Computed values

| compound | symmetry | system | theory | remark | result |
|---|---|---|---|---|---|
| monoclinic HfO2 | - | Ir interstitial defect (Ir_i), total spin moment of 1 μB in the +2 charge state and 0 μB in the +1 charge state | r2SCAN | such barriers missed their lab check, and real ones can be far lower | classical electron-capture energy barrier from the crossing of the configuration-coordinate curves, initial charge +2 1.02 eV; Marcus barrier for conduction-band electron capture by the +2 charge state 1.17 eV |
| β-Si3N4 | P63/m | C on Si's site next to interstitial H, net spin 1 μB at charge -2 and 0 μB at charge -3, in a metastable form at charge -3 | HISS | it has rearranged away from the named sites; one charge is never the lowest (negative U); from an extrapolated curve; such barriers missed their lab check, and real ones can be far lower | classical hole capture barrier at charge -3 from the configuration coordinate diagram 2.00 eV |
| Si-I | - | Al-Au pair (Al_Si–Au_Si), total spin moment of 1 μB in the -1 charge state and 0 μB in the -2 charge state | DD-r²SCAN | such barriers missed their lab check, and real ones can be far lower | classical electron-capture energy barrier from the crossing of the configuration-coordinate curves, initial charge -1 0.00 eV; Marcus barrier for conduction-band electron capture by the -1 charge state 0.00 eV; Marcus activation energy for hole capture by the defect in charge state -2 1.48 eV |